Simulation summary

r2SCAN meta-GGA gives cubic BiGaO₃ (space group Ia3̄) a V/N of 13.5 Å³/atom.

r2SCAN+U+rVV10 predicts that the (0 1 0) surface of orthorhombic FeNO₄ (space group Pna2₁) has an E_vac − E_VBM of 7.74 eV.

r2SCAN+U gives the (010) surface of Gd2FeSbO7 (space group Imma) an E_vac − E_VBM of 5.52 eV.

r2SCAN+rVV10 gives the (314̄0) surface of hexagonal GaH₃O₆W (space group P6₃) a surface energy of 0.74 J m-2.